Within DFT-PBEsol, Au substituting for Hg in Ba2Hg [I4/mmm] (1 in 9) is found to have a D(E) averaged from about 0.4 eV below to about 0.4 eV above E$_{F}$ of 0.937 states/eV per atom. The (110) face of Ir1 Mg1 Sc2 [P4/mmm, no. 123] (4.4 Å slab) was studied in HSE03, where its calculated bandgap energy equals 0.00 eV.